Simulation summary

[MS-B86bl] Rb2 S1 Sb2 Se3 (P1), I_Se defect (site 1 of 3), 1 in 12 (remark: doubtful: it includes the strain energy of another functional's geometry): energy of substitution = 0.39 eV
[r²SCAN] intermetallic Co₂AgCu (R3m), (11-20) facet, 6.5 Å film: WF = 4.26 eV
[r2SCAN+SOC] RuSnSe (P21/c), (100) surface, 11.8 Å film: electron affinity (EA) = 3.92 eV
[PET-OMAD-S (machine-learned potential)] Ge3 Si1 Sn6 (R3m): cell volume per atom = 29.4 Å³/atom